DFT results

With r²SCAN on HSE06 geometries, we obtain for Zn on B's site in BN [F-43m] (charge 0, spin 1/2, about C3v symmetry, nucleus: B with 4 N at 1.53 to 1.57 Å, 1.53 Å from the atom with the most spin, mean of 3 alike) a quadrupole coupling eQVzz/h of ¹¹B of 0.30 MHz and a net spin on the atom (in its Voronoi cell) of -0.005 electrons.
Calculations on the B–Mg complex (B_Al–Mg_Al) in wurtzite aluminum nitride [P6_3mc] (charge +1, spin 1, about Cs symmetry, nucleus: B with 3 N at 1.48 to 1.53 Å, part of the defect, 2.76 Å from the atom with the most spin) with HSE yield a quadrupole coupling eQVzz/h of ¹¹B of 3.64 MHz, a field-gradient asymmetry η of 0.16, a net spin on the atom (in its Voronoi cell) of 0.001 electrons and a net p spin on the atom (in its PAW sphere) of -0.004 electrons.